DFT-PBEsol gives merenskyite (palladium ditelluride) (pressure: 6 GPa) (remark: without LO-TO splitting) a highest zone-center phonon of 203 cm-1.